First-principles data

According to DFT (r2SCAN), HoCu4Ag(110) in F-43m, no. 216 (terminated by 2 Cu over HoCu2Ag) has a work function of 4.30 eV.